DFT results

vdW-DF-cx gives Hf4ZrC2N3 (Imm2) (+1% biaxial strain in the (001) plane) a density of states within about 0.2 eV of the Fermi level of 0.272 states/eV per atom.